First-principles data

DFT-r2SCAN run on InLuO3 (Cmcm, No. 63) finished: ΔEf = -2.81 eV atom⁻¹
r²SCAN+D3(BJ)+SOC run on ordered Mg0.5Zn0.5Te (Pna21, No. 33), (100)-oriented surface, 11.4-Å-thick slab (remark: doubtful: it includes the strain energy of another functional's geometry) finished: surface energy = 0.42 J m⁻²
DFT (LDA) run on Pb2Se3Sr (Immm, No. 71) finished: CBM effective mass = 0.19 m0
TM run on GeSi2Ti2V (Cmmm, No. 65), neutral vanadium antisite on the germanium site, 36-atom supercell finished: electronic density of states near the Fermi level (within about 0.4 eV) = 0.742 states/eV per atom
DFT-r2SCAN run on Co5CuPt6 (Cmmm, No. 65), (010)-oriented surface, 17.1-Å-thick slab finished: electronic density of states near the Fermi level (within about 0.2 eV) = 0.727 states/eV per atom, spin polarization near the Fermi level = -56.69 %, maximum local spin moment = 2.278 μ_B
DFT-r2SCAN run on HfZr2W3N6 (P3) finished: ΔEf = -1.18 eV atom⁻¹
DFT (LDA) run on AsIn2K2P (P-1, No. 2) finished: CBM effective mass = 0.17 m0
r²SCAN+D3(BJ) run on PtS10Sn4 (P-3m1, No. 164), P_S (site 3 of 5), 1 in every 30 substituted finished: energy of substitution = 2.47 eV
DFT-r2SCAN run on BrCuO2Sr2 (R-3m, No. 166), Te_Br, 1 in every 4 substituted finished: energy of substitution = 3.09 eV
DFT-HSE06 run on AsBr6KLi2 (R-3, No. 148), (10-10)-oriented surface, 7.7-Å-thick slab finished: computed band gap = 2.30 eV
AM05 run on BaI4O12Pd (P1, No. 1), Sn_I (site 3 of 4), x_Sn = 25% finished: total magnetic moment per cell = 1 μ_B, maximum local spin moment = 0.357 μ_B
DFT (LDA) run on LaPd4Ga (Cmmm), Pb substituting for Ga, 1 in 6 finished: electronic density of states near the Fermi level (within about 0.4 eV) = 0.382 states/eV per atom
DFT-r2SCAN run on In2MgO6Sn (R3, No. 146), neutral Mg_In (site 2 of 2), 40-atom supercell finished: mean radial shift ⟨Δr⟩ of the defect's first neighbours (negative if inward) = -0.040 angstrom, max. displacement of host atoms = 0.057 angstrom
HISS run on Ca2Pt3Si4Ta (P-4m2, No. 115) finished: electronic density of states near the Fermi level (within about 0.4 eV) = 0.290 states/eV per atom
DFT-r2SCAN run on Eu2H3Cl (P-3m1), Se substituting for Cl, 1 in 4 finished: total magnetic moment per cell = 55 μ_B, maximum local spin moment = 6.696 μ_B
DFT-r2SCAN run on AgBiCr2O8 (I-4, No. 82), vanadium incorporated on the chromium sublattice (site 1 of 2), 1 in every 8 substituted finished: unit-cell parameter a = 5.067 angstrom, unit-cell edge length c = 11.64 angstrom, mean distance between the dopant and its 4 nearest neighbours = 1.725 angstrom, atomic volume change ΔΩ/Ω0 = 0.080 %
HISS run on NiPRh (P4/nmm, No. 129) finished: computed band gap = 0.00 eV
DFT-r2SCAN run on Ag2Au2Ti3Zr5 (Imm2, No. 44) finished: ΔEf = -0.24 eV atom⁻¹
DFT-PBEsol run on Br3CaIn, (010)-oriented slab, thickness ≈ 14 Å finished: ionization potential (IP) = 5.65 eV
DFT-PBEsol run on NbO4V (C2/c, No. 15) finished: ΔEf = -2.51 eV atom⁻¹
MACE-MPA-0 (machine-learned potential) run on Ba2H6LiNa (P4/mmm, No. 123), neutral V_Na, 40-atom simulation cell, with respect to the elemental phases finished: energy of formation = 1.18 eV
r²SCAN+D3(BJ) run on B5N4P (Imm2, No. 44), Si_N (site 2 of 2), 1 in every 20 substituted (remark: doubtful: it includes the strain energy of another functional's geometry) finished: energy of substitution = 7.86 eV
WC run on Ga4AlP3As2 (R3m) finished: computed maximum bandgap in the neighbourhood of the Fermi energy = 1.218 eV, computed energy gap between occupied and unoccupied states = 1.218 eV
DFT-PBEsol run on MgPt2Ta (P4/mmm, No. 123), (110)-oriented surface, 10.1-Å-thick slab finished: surface energy = 2.16 J m⁻²